DFT results

| Crystal | Symmetry | System | Theory | Remark | Result |
|---|---|---|---|---|---|
| SrNi6P2 | P4/mmm | neutral P vacancy, 36-atom cell, from the pure elements | r2SCAN+rVV10 | doubtful: it includes the strain energy of another functional's geometry | ΔE_f 3.0 eV |
| orthorhombic Ca2Cu4AlGe3 | C222, orthorhombic | - | AM05 | - | electronic density of states near the Fermi level (within about 0.4 eV) 0.385 states/eV per atom |